* a (101) superlattice of rutile TiO2 and GeO2, 1 and 3 cation planes in turn, stress-free: r2SCAN+rVV10 (remark: not checked against measurements) E_form from 0.25 rutile-type TiO2 + 0.75 rutile-type GeO2 65.5 meV per formula unit